DFT results

* Mo6V3Nb (P-1, no. 2): r²SCAN shortest V–Mo bond length 2.58 Å, NN Mo–Mo separation 2.64 Å, shortest Nb–V bond length 2.71 Å
* Pd2Ni2TiHf2As4 (Pm, no. 6): r²SCAN shortest Ni–As bond length 2.33 Å, shortest Pd–As bond length 2.51 Å, shortest Hf–As bond length 2.65 Å, shortest Ti–As bond length 2.65 Å